Task: estimate the DFT-r2SCAN result for Al<sub>2</sub>O<sub>2</sub>Te (#36).
Answer: enthalpy of formation -2.23 eV atom⁻¹